Simulation summary

Task: estimate the optB88-vdW result for the V-Rh compound VRh [Cmmm].
Answer: average DOS within approximately ±0.2 eV of the Fermi level 0.750 states/eV per atom and avg. Fermi velocity vF 2.806 10⁵ m/s

Q: What does AM05 give for the vanadium boride V2B3 [Cmcm]?
A: The average DOS within approximately ±0.2 eV of the Fermi level is 0.395 states/eV per atom.

Q: What does r2SCAN+SOC give for the Os-Ga compound OsGa [Pm-3m] (constrained to the FeGa lattice)?
A: The average DOS within approximately ±0.2 eV of the Fermi level is 0.601 states/eV per atom.

Q: What does LDA+SOC give for the Mg-Pd-Zn compound MgPdZn2 [P4/mmm]?
A: The average DOS within approximately ±0.2 eV of the Fermi level is 0.285 states/eV per atom and the avg. Fermi velocity vF is 10.90 10⁵ m/s.

Q: What does BEEF-vdW give for the Mg-Pd-Ga compound Mg2Pd2Ga [Immm]?
A: The average DOS within approximately ±0.2 eV of the Fermi level is 0.372 states/eV per atom.

Q: What does LAK give for NbMo2 [P4/nmm]?
A: The average DOS within approximately ±0.2 eV of the Fermi level is 0.463 states/eV per atom.

Q: What does PBEsol give for the Ca-Mg-Zn-Al compound CaMgZnAl [F-43m] (external pressure of 4.5 GPa)?
A: The average DOS within approximately ±0.2 eV of the Fermi level is 0.287 states/eV per atom and the avg. Fermi velocity vF is 9.354 10⁵ m/s.

Q: What does HSE06 give for rocksalt InTe ([001]–[110] shear strain: +4.5%)?
A: The average DOS within approximately ±0.2 eV of the Fermi level is 0.451 states/eV per atom, the avg. Fermi velocity vF is 9.893 10⁵ m/s, the strain energy Es is 2.453 meV per atom and the shearing stress is 0.459 GPa.